{"compound": "Sc₆As₃P₂Se", "space_group": "No. 12", "method": "r2SCAN", "width of the hyperbolic frequency range [eV]": 0.00, "average interband ε₂ between 800 and 2500 nm": 4.6}
{"compound": "Bi₂Sn₂Sr", "space_group": "No. 11", "method": "r2SCAN+rVV10", "width of the hyperbolic frequency range [eV]": 0.00, "average interband ε₂ between 800 and 2500 nm": 53}
{"compound": "In₃Pt₂Ti₃", "space_group": "No. 189", "method": "r2SCAN", "width of the hyperbolic frequency range [eV]": 0.00, "average interband ε₂ between 800 and 2500 nm": 47}
{"compound": "Ag₄MgSc₅", "space_group": "No. 123", "method": "r2SCAN", "width of the hyperbolic frequency range [eV]": 0.00, "average interband ε₂ between 800 and 2500 nm": 18}